{"formula": "wurtzite-type CoO(0001) surface with a bridging OH coverage of 5.7 nm⁻² (model of the native oxide of Co)", "case": "reaction O-H* + Mo(NtBu)2(NMe2)2 → O-Mo(NtBu)2(NMe2)* + HNMe2 (Mo(NtBu)2(NMe2)2 = bis(tert-butylimido)bis(dimethylamido)molybdenum), supercell area of 1.40 nm²", "xc": "optB88-vdW//r²SCAN+rVV10", "remark": "r2SCAN+rVV10 missed its lab check on barriers; this method nearly closes the oxide's gap", "activation energy Ea referenced to the adsorbed state [eV]": 0.23, "transition-state energy relative to the separated reactants [eV]": -1.58}
{"formula": "hydroxylated α-cristobalite SiO₂(101) (4.9 single silanols/nm²)", "case": "reaction O-H* + Hf(MeCp)2Me(OMe) → O-Hf(MeCp)2(OMe)* + CH4 (Hf(MeCp)2Me(OMe) = methoxo(methyl)bis(methylcyclopentadienyl)hafnium), supercell area of 1.63 nm²", "xc": "optB88-vdW//r²SCAN+rVV10", "remark": "r2SCAN+rVV10 missed its lab check on barriers", "activation energy Ea referenced to the adsorbed state [eV]": 0.90, "transition-state energy relative to the separated reactants [eV]": -0.41}
{"formula": "pristine TiN(100)", "case": "reaction AlH3(NMe3) → AlH3* + NMe3* (AlH3(NMe3) = trihydrido(trimethylamine)aluminium) at a full inhibitor layer of aniline (bound by aniline → C6H6N* + ½ H2; 4.5 per nm²), supercell area of 1.78 nm²", "xc": "r²SCAN+rVV10", "remark": "not checked against measurements; a higher saddle may lie on the way; from a constrained structure, not a true saddle; its electronic state is in doubt; the inhibitors move aside, over an unknown barrier", "activation energy Ea referenced to the adsorbed state [eV]": 2.36}
{"formula": "clean Ru(0001)", "case": "reaction C2H5S* → C2H5* + S* at a full inhibitor layer of diethyl disulfide (bound by Et2S2 → 2 C2H5S*; 2.5 per nm²), supercell area of 1.57 nm²", "xc": "r²SCAN+rVV10", "remark": "this method missed its lab check on layers' densities and losses", "reaction barrier [eV]": 0.58}
{"formula": "Cu2O(100) with 5.6 bridging OH per nm² (a model of copper's native oxide)", "case": "reaction Si(nPr)(OMe)3 → Si(nPr)(OMe)2* + OMe* (with one of the surface's OH pulled off it and onto the Si in the product's settled form, so that the unit has no bond to the surface; Si(nPr)(OMe)3 = trimethoxy(propyl)silane), 1.43 nm² cell", "xc": "optB88-vdW//r²SCAN+rVV10", "remark": "r2SCAN+rVV10 missed its lab check on barriers; a lower path may exist", "activation energy Ea referenced to the adsorbed state [eV]": 1.21, "transition-state energy relative to the separated reactants [eV]": 0.03}
{"formula": "clean NiSi(010) (Pnma setting, b the shortest axis)", "case": "reaction Ru(dmbd)(CO)3 → C9H9O3Ru* + H* (by C-H scission; Ru(dmbd)(CO)3 = tricarbonyl(2,3-dimethylbutadiene)ruthenium), supercell area of 1.13 nm²", "xc": "rev-vdW-DF2//r²SCAN+rVV10", "remark": "r2SCAN+rVV10 missed its lab check on barriers; a lower path may exist; a lower, reacted state exists; includes a rearrangement of the surface; the slab has a lower form", "activation energy Ea referenced to the adsorbed state [eV]": 1.31}
{"formula": "hydroxylated monoclinic ZrO2(-111), with 4.5 bridging OH per nm², carrying the product of O-H* + Ru(PhEt)(Et-chd) → O-Ru(PhEt)(Et-chd·H)*", "case": "reaction Ru(PhEt)(Et-chd·H)* + H2 → Ru(Et-chd·H)(H2)* + PhEt (with further changes of bonds, with the co-reactant's H-H bond parted), supercell area of 1.33 nm²", "xc": "optB88-vdW//r²SCAN+rVV10", "remark": "not checked against measurements; a lower path may exist; an unconfirmed saddle; other bonds change too; the saddle may be that of another motion", "activation energy Ea referenced to the adsorbed state [eV]": 1.29, "transition-state energy relative to the separated reactants [eV]": 1.07}
{"formula": "amorphous Si₂N₂O substrate exposing 1.7 NH₂, 3.4 OH and 3.4 NH sites per square nanometer", "case": "reaction N-H* + Ru(dmbd)(CO)3 → N-Ru(CO)3(dmbd·H)* (Ru(dmbd)(CO)3 = tricarbonyl(2,3-dimethylbutadiene)ruthenium), supercell area of 1.18 nm²", "xc": "optB88-vdW//r²SCAN+rVV10", "remark": "r2SCAN+rVV10 missed its lab check on barriers; a lower path may exist; its edge-sharing tetrahedra may be unusually reactive; one patch of a glass that a learned potential made; the slab has a lower form", "activation energy Ea referenced to the adsorbed state [eV]": 1.98, "transition-state energy relative to the separated reactants [eV]": 0.99}
{"formula": "bare noncrystalline HfO₂", "case": "reaction Ru(tmm)(CO)3 → RuC7H6O3* (in which its C bonds to the surface's O; Ru(tmm)(CO)3 = tricarbonyl(trimethylenemethane)ruthenium), supercell area of 1.19 nm²", "xc": "rev-vdW-DF2//r²SCAN+rVV10", "remark": "r2SCAN+rVV10 missed its lab check on barriers; one patch of a glass that a learned potential made; the adsorbed molecule has a nearly broken bond", "activation energy Ea referenced to the adsorbed state [eV]": 0.21}
{"formula": "F-terminated amorphous Al₂O₃ (7.2 F nm⁻²)", "case": "reaction Hf(MeCp)2Me(OMe) → Hf(MeCp)2(OMe)* + Me* (Hf(MeCp)2Me(OMe) = methoxo(methyl)bis(methylcyclopentadienyl)hafnium), supercell area of 2.22 nm²", "xc": "r²SCAN+rVV10", "remark": "this method missed its lab check on barriers; a lower path may exist; a structure isn't fully relaxed; one patch of a glass that a learned potential made; the slab has a lower form", "activation energy Ea referenced to the adsorbed state [eV]": 1.73, "transition-state energy relative to the separated reactants [eV]": -0.49}
{"formula": "amorphous WO3 with 4.1 OH per nm² (a model of tungsten's native oxide), carrying the product of Mo(C6H6)2 → Mo(C6H6)* + C6H6", "case": "reaction Mo(C6H6)* + H2 → MoH(C6H6)* + H* (with that H on an atom that held the fragment), supercell area of 1.46 nm²", "xc": "optB88-vdW//r²SCAN+rVV10", "remark": "not checked against measurements; a higher saddle may lie on the way; a lower path may exist; a spin crossing wasn't calculated; its electronic state is in doubt; one patch of a glass that a learned potential made; the precursor's own reaction is doubtful", "activation energy Ea referenced to the adsorbed state [eV]": 0.99, "transition-state energy relative to the separated reactants [eV]": 0.86}
{"formula": "F/NH-terminated amorphous Si₃N₄ (4.3 F nm⁻², 4.3 NH nm⁻²)", "case": "reaction Ru(dmbd)(CO)3 → RuC9H10O3* (in which the surface's Si-N bond parts; Ru(dmbd)(CO)3 = tricarbonyl(2,3-dimethylbutadiene)ruthenium), supercell area of 1.16 nm²", "xc": "rev-vdW-DF2//r²SCAN+rVV10", "remark": "r2SCAN+rVV10 missed its lab check on barriers; its edge-sharing tetrahedra may be unusually reactive; one patch of a glass that a learned potential made; the slab has a lower form", "activation energy Ea referenced to the adsorbed state [eV]": 1.95, "transition-state energy relative to the separated reactants [eV]": 1.26}
{"formula": "amorphous MoO3 with 4.1 OH per nm² (a model of molybdenum's native oxide), carrying the product of O-H* + Mo(NMe2)4 → O-Mo(NMe2)3* + HNMe2", "case": "reaction Mo(NMe2)3* + H2 → MoH(NMe2)2* + HNMe2, supercell area of 1.46 nm²", "xc": "rev-vdW-DF2//r²SCAN+rVV10", "remark": "not checked against measurements; a spin crossing wasn't calculated; includes a rearrangement of the surface; its electronic state is in doubt; one patch of a glass that a learned potential made; the precursor's own reaction is doubtful", "activation energy Ea referenced to the adsorbed state [eV]": 0.98}
{"formula": "pristine cubic TaN(100), distorted", "case": "reaction HfCp(OMe)3 → C8H13HfO3* + H* (by C-H scission, on the surface's metal atoms; HfCp(OMe)3 = (cyclopentadienyl)trimethoxohafnium), supercell area of 1.54 nm²", "xc": "RPBE//r²SCAN+rVV10", "remark": "r2SCAN+rVV10 missed its lab check on barriers; a structure isn't fully relaxed; its electronic state is in doubt; the ideal slab's distortion is peculiar to this cell", "activation energy Ea referenced to the adsorbed state [eV]": 1.82, "transition-state energy relative to the separated reactants [eV]": 0.54}
{"formula": "clean Cu(111)", "case": "reaction Cu(hfac)2 → Cu(hfac)* + hfac* (Cu(hfac)2 = bis(hexafluoroacetylacetonato)copper) at a full inhibitor layer of aniline (bound by aniline → C6H6N* + ½ H2; 5.4 per nm²), supercell area of 1.48 nm²", "xc": "r²SCAN+rVV10", "remark": "not checked against measurements; a lower path may exist; an inhibitor lifts off the surface, over an unknown barrier; crowded by its periodic images; from a constrained structure, not a true saddle; includes a rearrangement of the surface; the inhibitors move aside, over an unknown barrier", "activation energy Ea referenced to the adsorbed state [eV]": 6.52}
{"formula": "clean W(110)", "case": "reaction C6H9* + H2 → BuCCH + H* at a full inhibitor layer of 1-hexyne (bound by BuCCH → C6H9* + ½ H2; 5.4 per nm²), supercell area of 1.48 nm²", "xc": "r²SCAN+rVV10", "remark": "this method missed its lab check on layers' densities and losses; a barrierless path may exist; a higher saddle may lie on the way; a lower path may exist; the saddle may be that of another motion", "activation energy Ea referenced to the adsorbed state [eV]": 0.44, "transition-state energy relative to the separated reactants [eV]": 0.42, "highest barrier measured from an on-path minimum [eV]": 1.16}
{"formula": "(110)-oriented Mo with a (2×1) superstructure of O in threefold hollows (one O per two surface Mo atoms)", "case": "reaction RuCp2 → Ru(C5H5)* + C5H5* (RuCp2 = bis(cyclopentadienyl)ruthenium), supercell area of 1.12 nm²", "xc": "r²SCAN+rVV10", "remark": "this method missed its lab check on barriers; a higher saddle may lie on the way", "activation energy Ea referenced to the adsorbed state [eV]": 1.17, "transition-state energy relative to the separated reactants [eV]": 0.33}
{"formula": "La₂O₃(0001) (hexagonal, hydroxylated, 10.0 OH/nm²)", "case": "reaction MoCl5 → MoCl4* + Cl* at a full inhibitor layer of aniline (bound by aniline + OH* → C6H6N* + H2O; 3.3 per nm²), supercell area of 1.20 nm²", "xc": "rev-vdW-DF2//r²SCAN+rVV10", "remark": "not checked against measurements; a higher saddle may lie on the way; an unconfirmed saddle; other bonds change too; the adsorbed precursor is ionized, so this holds only at about one per cell; the inhibitors move aside, over an unknown barrier; the slab has a lower form; the surface has many forms, and lower ones may exist", "activation energy Ea referenced to the adsorbed state [eV]": 0.89}
{"formula": "bare NiAl(110)", "case": "reaction Ru(dmbd)(CO)3 → C9H9O3Ru* + H* (by C-H scission; Ru(dmbd)(CO)3 = tricarbonyl(2,3-dimethylbutadiene)ruthenium), 0.92 nm² cell", "xc": "r²SCAN+rVV10", "remark": "this method missed its lab check on barriers; other bonds change too; the adsorbed molecule has a nearly broken bond", "activation energy Ea referenced to the adsorbed state [eV]": 1.06}
{"formula": "H-capped germanium (100)-(2×1) surface, one H on each atom of the dimers", "case": "reaction Ge-H* + PH2(tBu) → Ge-tBu* + PH3 (PH2(tBu) = (tert-butyl)phosphine), supercell area of 1.28 nm²", "xc": "ωB97M-V//r²SCAN+rVV10", "remark": "r2SCAN+rVV10 missed its lab check on barriers; from a constrained structure, not a true saddle", "activation energy Ea referenced to the adsorbed state [eV]": 2.64, "transition-state energy relative to the separated reactants [eV]": 2.19}
{"formula": "bare W-terminated (0001) WC", "case": "reaction HfCp(NMe2)3 → Hf(C5H5)(NMe2)2* + NMe2* (HfCp(NMe2)3 = (cyclopentadienyl)tris(dimethylamido)hafnium), supercell area of 0.88 nm²", "xc": "optB88-vdW//r²SCAN+rVV10", "remark": "r2SCAN+rVV10 missed its lab check on barriers; crowded by its periodic images", "activation energy Ea referenced to the adsorbed state [eV]": 0.98, "transition-state energy relative to the separated reactants [eV]": -2.15}
{"formula": "NH₂/H-terminated Si(100)-(2×1) (one of each per dimer, all NH₂ on the same side of the dimer row)", "case": "reaction Si-H* + MoCl5 → Si-Cl* + MoHCl4, supercell area of 1.18 nm²", "xc": "r²SCAN+rVV10", "remark": "this method missed its lab check on barriers; includes a rearrangement of the surface; the adsorbed molecule has a nearly broken bond", "activation energy Ea referenced to the adsorbed state [eV]": 1.73}
{"formula": "amorphous TiO₂ with 4.1 OH/nm², functionalized by O-H* + MoO₂Br₂ → O-MoO₂Br* + HBr", "case": "reaction MoO2Br* + H2 → MoHOBr(OH)*, supercell area of 1.46 nm²", "xc": "rev-vdW-DF2//r²SCAN+rVV10", "remark": "not checked against measurements; one patch of a glass that a learned potential made; the precursor's own reaction is doubtful", "activation energy Ea referenced to the adsorbed state [eV]": 1.56, "transition-state energy relative to the separated reactants [eV]": 1.48, "final-state energy with products adsorbed, relative to reactants at infinite separation [eV]": 0.09}
{"formula": "clean (001) surface of C54-TiSi₂", "case": "reaction C2H3O2* + H2O → AcOH + OH* at a full inhibitor layer of acetic acid (bound by AcOH → C2H3O2* + H*; 3.2 per nm²), supercell area of 1.57 nm²", "xc": "rev-vdW-DF2//r²SCAN+rVV10", "remark": "r2SCAN+rVV10 missed its lab check on layers' densities and losses; includes a rearrangement of the surface; the slab has a lower form", "activation energy Ea referenced to the adsorbed state [eV]": 0.68}